Computed values

When BiF2Pb2SbZn2 [P4mm, tetragonal] is calculated with DFT (PBEsol), the electronic density of states near the Fermi level (within about 0.2 eV) is 0.195 states/eV per atom, the G_VRH is 12.87 GPa, the Hill Young's modulus EH is 35.73 GPa, the stiffness matrix element C11 is 91.13 GPa, the stiffness matrix element C12 is 40.05 GPa and the stiffness matrix element C13 is 41.75 GPa.

We ran HSE06 hybrid DFT on HfP2Sc2 [Immm, orthorhombic] and found that its electronic density of states near the Fermi level (within about 0.2 eV) is 0.464 states/eV per atom, its G_VRH is 46.89 GPa, its Hill Young's modulus EH is 119.8 GPa, its ν_VRH is 0.277, its isotropic aggregate VP is 5.325 km/s and its speed of sound (shear waves, polycrystal) is 2.956 km/s.

We ran DFT (PBEsol) on ordered Zr0.5Ti1.5C [Pm, monoclinic] and found that its electronic density of states near the Fermi level (within about 0.2 eV) is 0.575 states/eV per atom, its direction-averaged Drude plasma frequency is 3.219 eV and its mean ρ0 × λ over crystal directions is 15.05 10⁻¹⁶ Ω m².

When ordered Ta0.5Nb0.5 [Fd-3m, cubic] is calculated with TM, the electronic density of states near the Fermi level (within about 0.2 eV) is 1.393 states/eV per atom and the mean Fermi speed is 5.439 10⁵ m/s.

We ran r2SCAN+rVV10 on Ga2SnPbSe2 [R3m] and found that its electronic density of states near the Fermi level (within about 0.2 eV) is 0.238 states/eV per atom and its ν_VRH is 0.291.

We ran DFT (PBEsol) on LiNiRhSc [F-43m, cubic] and found that its electronic density of states near the Fermi level (within about 0.2 eV) is 0.353 states/eV per atom, its mean Fermi speed is 6.485 10⁵ m/s, its G_VRH is 41.01 GPa, its Hill Young's modulus EH is 109.9 GPa, its stiffness matrix element C11 is 150.3 GPa and its stiffness matrix element C12 is 96.93 GPa.

We ran HSE06 hybrid DFT on Ge3STe5 [P3m1, trigonal] (lattice fixed to that of Zr3STe5) and found that its electronic density of states near the Fermi level (within about 0.2 eV) is 0.421 states/eV per atom.

When HfGaAl [P4/nmm] is calculated with HSE06 hybrid DFT, the electronic density of states near the Fermi level (within about 0.2 eV) is 0.334 states/eV per atom.

We ran HSE06 hybrid DFT on InNi6Sb [P-6m2, hexagonal] (lattice fixed to that of Pd6InSb) and found that its electronic density of states near the Fermi level (within about 0.2 eV) is 0.562 states/eV per atom.

We ran rVV10 on Te2Zr [R-3m, rhombohedral] and found that its electronic density of states near the Fermi level (within about 0.2 eV) is 0.303 states/eV per atom and its mean Fermi speed is 4.524 10⁵ m/s.

We ran optB88-vdW on hcp Ir [P63/mmc] (+2.4% biaxial strain in the (11-20) plane) and found that its electronic density of states near the Fermi level (within about 0.2 eV) is 1.335 states/eV per atom, its mean Fermi speed is 4.920 10⁵ m/s, its E_strained − E_unstrained is 31.00 meV atom⁻¹ and its average in-plane normal stress (+ tensile, − compressive) is 13.27 GPa.

We ran rev-vdW-DF2 on Mg3TaIr4 [P4/mmm] and found that its electronic density of states near the Fermi level (within about 0.2 eV) is 0.205 states/eV per atom.